First-principles data

Lu4SnGeTe2 (I-4) | MACE-MPA-0 (machine-learned potential) (remark: doubtful: the cell and its end members may not have kept one structure) | Lu2GeTe–Lu2SnTe mixing energy (I-42d endmembers as reference) -3.275 meV per atom